triclinic CsHg2InI4 (P1) / r2SCAN+rVV10 / volume: 43 Å³ per atom
RbHg2O2 (P-1) / r²SCAN / volume: 23 Å³ per atom
trigonal AgPdIrO6 (P-31c) / r²SCAN / sizes of spin moments (with spin-orbit coupling, Ir): 0.63 μB / net spin moment (with spin-orbit coupling): 1.70 μB per formula unit
tetragonal Sc4ZrZn (P4/mmm) / r²SCAN / field gradient Vzz (Zr): 2.74 ×10²¹ V/m² / field gradient's asymmetry (Zr): 0.00 / quadrupole coupling size (Zr): 11.7 MHz / highest NQR line (Zr): 3.50 MHz / field gradient Vzz (Zn): 0.10 ×10²¹ V/m² / field gradient's asymmetry (Zn): 0.00